DFT results

crystal & space group & case & functional & remark & result \\
\hline
Ru (elemental ruthenium) & Pm-3n, no. 223 & - & GGA-PBEsol & - & density of states within about 0.2 eV of the Fermi level 1.333 states/eV per atom \\
LiCaAs & P63/mmc, no. 194 & - & revTPSS & - & energy of formation -1.11 eV per atom \\
AlB2N2P & I-4m2, no. 119 & +1.5% axial strain in the [001] direction & DD-RSH-CAM & - & calculated band gap 2.34 eV \\
Mg3CdTeS3 & R3m, no. 160 & -0.5% axial strain in the [11-20] direction & DFT-LDA & - & volume 25.2 Å³ per atom \\
Cd2HgS3 & Cmc21, no. 36 & - & GGA-PBEsol & - & volume 24.9 Å³ per atom \\
In2Al3As2Sb3 & Imm2, no. 44 & keeping the In2Ga3As2Sb3 lattice & r2SCAN meta-GGA & - & lowest optical phonon at the zone centre (negative if imaginary) 40.58 cm⁻¹ \\
AsSeCl & P3m1, no. 156 & -1.5% (0001) biaxial strain & vdW-DF-C09 & - & calculated band gap 1.15 eV \\
ZrVCu & Imma, no. 74 & - & HSE06 hybrid DFT & - & calculated band gap 0.00 eV \\
MgSnS2 & P63mc, no. 186 & - & rVV10 & - & hole mass (harmonic mean over directions) 0.799 m_e; shear modulus (Hill average) 12.36 GPa; Young's modulus (Hill average) 33.62 GPa; elastic constant C11 60.83 GPa; elastic constant C12 36.50 GPa \\
HfSi5C4Ge2 & P3m1, no. 156 & - & LAK & - & volume 14.5 Å³ per atom \\
HfSn2GeO8 & Cmm2 & - & DFT-LDA & - & hole mass (harmonic mean over directions) 1.539 m_e \\
Al3As2Sb & P3m1, no. 156 & - & DFT-LDA & - & calculated band gap 0.59 eV \\
VPd & Pmma, no. 51 & uniaxially strained by +1.5% along [100], zero transverse strain & HSE12 & without LO-TO splitting & top optical phonon 215 cm⁻¹ \\
Ba2SrSc & F-43m, no. 216 & - & rMS-RPBEl & - & energy of formation 0.30 eV per atom \\
ScPt2Zn & I4/mmm, no. 139 & -0.75% axial strain in the [100] direction & r2SCAN meta-GGA & - & lowest optical phonon at the zone centre (negative if imaginary) 100.3 cm⁻¹ \\
Mo2BSn & P63/mmc, no. 194 & - & DFT-LDA & doubtful: it includes the strain energy of another functional's geometry & energy of formation -0.12 eV per atom \\
RhScAl2S6 & R-3, no. 148 & - & r2SCAN meta-GGA & - & density 3.526 g/cm³; mean distance to the nearest neighbour 2.408 Å; lattice constant a 6.135 Å; lattice constant c 17.09 Å; mean distance from Al to its 6 nearest neighbours 2.437 Å; mean distance from Sc to its 6 nearest neighbours 2.540 Å \\
CdZrF6 (cadmium hexafluorozirconate) & Fm-3m, no. 225 & P = 16 GPa & r2SCAN meta-GGA & - & lowest optical phonon at the zone centre (negative if imaginary) -151.5 cm⁻¹; mean electronic relative permittivity 2.096; long-wavelength refractive index (mean over directions) 1.448; birefringence (extraordinary less ordinary index) 0.000 \\
MgZnHfTiN4 & P2/m, no. 10 & - & GGA-PBEsol & doubtful: the cell and its end members may not have kept one structure & energy of mixing from Mg2HfTiN4 and Zn2HfTiN4 in the P2/m structure -8.905 meV/atom \\
La2GeCN4F2 & C2/m, no. 12 & - & r2SCAN meta-GGA & - & density 5.127 g/cm³; mean distance to the nearest neighbour 1.877 Å; lattice constant a 10.25 Å; lattice constant b 3.746 Å; lattice constant c 7.726 Å; β of the conventional cell 94.37 ° \\
CuInI4 & I-4, no. 82 & - & PET-OMat-S+D3(BJ) (machine-learned potential) & - & shear modulus (Hill average) 7.92 GPa; Young's modulus (Hill average) 19.96 GPa; elastic constant C11 18.22 GPa; elastic constant C12 9.19 GPa; elastic constant C13 12.25 GPa; elastic constant C33 23.38 GPa \\
Na4AuBr2Cl & P2/m, no. 10 & - & DFT-LDA & - & energy of formation -1.36 eV per atom \\
ordered CdS0.4Se0.6 & R-3m, no. 166 & - & PET-OMAD-S (machine-learned potential) & without LO-TO splitting & top optical phonon 245 cm⁻¹ \\
ordered Mg0.75Cd0.25S & P-43m, no. 215 & - & r2SCAN meta-GGA & - & energy of formation -1.45 eV per atom \\
BaMg2P2 & Fddd & - & GGA-PBEsol & - & lowest optical phonon at the zone centre (negative if imaginary) 38.46 cm⁻¹; mean lattice thermal conductivity at 300 K 1.577 W/(m K); mean lattice thermal conductivity at 300 K with a single isotope of each element 1.593 W/(m K) \\
KCdP & P-6m2, no. 187 & - & rSCAN & - & energy of formation -0.45 eV per atom \\
CaPbF6 (calcium hexafluoroplumbate(IV)) & R-3, no. 148 & - & SevenNet-0 (machine-learned potential) & doubtful: it relaxed to a cell whose proportions differ from the given one's by over 8% & shear modulus (Hill average) 14.87 GPa; Young's modulus (Hill average) 33.48 GPa; elastic constant C11 27.79 GPa; elastic constant C12 -2.52 GPa; elastic constant C13 15.85 GPa; elastic constant C33 44.76 GPa \\
Cu2CdPbS2Te2 & Fmm2, no. 42 & P = 2 GPa & r²SCAN+rVV10 & - & density of states within about 0.2 eV of the Fermi level 0.237 states/eV per atom \\
ZrRu2Zn & P4/mmm, no. 123 & - & BLYP & - & energy of formation -0.34 eV per atom \\
RhP (rhodium monophosphide) & P63/mmc, no. 194 & - & MACE-MPA-0 (machine-learned potential) & - & volume 14.8 Å³ per atom \\
V3Ga (vanadium-gallium) & Pm-3n, no. 223 & keeping the Nb3Ga lattice & r2SCAN meta-GGA & - & mean distance to the nearest neighbour 2.658 Å; mean distance from the V site to its 14 nearest neighbours 3.000 Å \\
Ti2CN & P3m1, no. 156 & - & HSE06 hybrid DFT & - & calculated band gap 0.00 eV \\